Simulation summary

Pd4Pt2Ge3 [Amm2] by r2SCAN => bulk modulus B$_0$ 180 GPa
MnYSiN [P4/nmm, No. 129] by PBEsol => bulk modulus B$_0$ 163 GPa
WZ indium(III) phosphide by SOGGA => bulk modulus B$_0$ 69 GPa [measured: InP (cubic, F-43m): bulk modulus 71 GPa]
Ga$_2$SiTe [I-42d, No. 122] by PET-OMat-S+D3(BJ) (machine-learned potential) => bulk modulus B$_0$ 53 GPa